Computed values

| Crystal | Space group | Case | Theory | Result |
|---|---|---|---|---|
| ILaS4Sc2 | P4/mmm | -3% uniaxial strain along [100], other dimensions held | GGA-PBEsol | strain energy 7.585 meV per atom; applied uniaxial stress (σ > 0 for tension) -2.605 GPa |
| GaGeO7ScSi | P1 | -2% biaxial strain in the (001) plane | r2SCAN+D3(BJ)-ATM | average high-frequency dielectric constant 3.461; directionally averaged long-wavelength refractive index 1.860 |